Calculated properties

(101) face of alpha-cristobalite SiO2 carrying 4.9 hydroxyls per square nanometre as single silanols, C atom (in C2H7HfO2S; bonded to 3 H and O; one of 2 alike) of the adsorbed product of the step O-Hf(OMe)3* + H2S → O-Hf(OMe)2(SH)* + MeOH (earlier: Hf(OMe)4 monomer binds at O-H and loses OMe as MeOH), coverage 0.61 per nm² | r2SCAN ΔSCF on r2SCAN+rVV10 geometries (remark: its lab check passed, but had no case like this; the product may have lower forms) | core-level C 1s binding energy (from the vacuum level of the adsorbate-free surface, calibrated to one measured line) 291.85 eV